Computed values

Compound, Case, Method, Remark, "Adsorption energy, negative when adsorption is favourable [eV]"
Ta(NMe2)5 adsorbed on bare hexagonal La2O3(0001), molecularly adsorbed at 0.83 per nm², r²SCAN+rVV10, not checked against measurements, -1.39
"Ta(NtBu)(NEt2)3 adsorbed on bare TiN(111), ending in Ti", molecularly adsorbed at 0.68 per nm², rev-vdW-DF2, "the same calculation in r2SCAN+rVV10 missed its lab check; may include a change of the slab's magnetic state; at best metastable, as a reacted form is lower in r2SCAN+rVV10", -3.19